Computed values

* Ga3InP3As (Amm2), under uniaxial strain of -1% in the [001] direction: HSE06 (remark: without LO-TO splitting) top zone-centre optical mode 366 cm⁻¹